HSE06 run on Sc5BiTe4 in C2/m, monoclinic, Se-for-Te substitution (site 1 of 2), substitution level 1/12 finished: substitution energy = -1.28 eV
r2SCAN run on Pt4Pd3Al in Fmmm, orthorhombic finished: lattice constant a = 5.506 Å, lattice constant b = 5.531 Å, lattice constant c = 15.60 Å, density = 15.75 g/cm³, mean distance to the nearest neighbour = 2.722 Å, mean distance from Pt to its 12 nearest neighbours = 2.759 Å
HSEsol run on Ta2VMo3 in P4/mmm, tetragonal, (101)-oriented surface, d_slab = 11.9 Å finished: density of states within about 0.2 eV of the Fermi level = 0.701 states/eV per atom
TM run on MgNiO3 in R-3 (remark: doubtful) finished: mean electron mass = 4.39 m_e
LDA run on Co2Sb3 in R-3c, rhombohedral, (10-11)-oriented surface, d_slab = 5.2 Å (remark: doubtful: it includes the strain energy of another functional's geometry) finished: surface energy = 1.22 J/m2
HSE06 run on TaNb3W2C3 in P3m1, trigonal, neutral Nb-on-Ta antisite defect, 36-atom cell, chemical potentials of the pure elements (remark: doubtful: it includes the strain energy of another functional's geometry) finished: defect formation energy = 0.16 eV
PET-MAD-S 1.6 (machine-learned potential) run on Sc4CuAu3Ga4 in Pm finished: volume = 17.8 Å³/atom
r2SCAN+D3(BJ) run on AsP3 in Cm, Sb substituting for As, 1 in 12 finished: lattice constant b = 3.358 Å, lattice constant c = 5.818 Å, mean distance from the doped site to its 3 nearest neighbours = 2.544 Å
HSEsol run on HgZnTe2 in Pna21, (010) surface, 8.9 Å film finished: electron affinity = 3.69 eV
PBEsol run on Ti5MoMn6 in Immm, orthorhombic finished: energy of formation = -0.29 eV/atom
r2SCAN+SOC run on Sc2Au4ZnGa in R-3m, rhombohedral, (11-20)-oriented surface, d_slab = 11.5 Å finished: work function = 4.31 eV
TASK run on CaCdPH in P6_3mc, hexagonal, neutral Cd monovacancy, 32-site supercell (remark: doubtful: the moment doesn't fit the electron count, so bands are partly filled on this k-mesh) finished: net spin moment of the cell = 1.549 μB, largest spin moment on one atom = 0.195 μB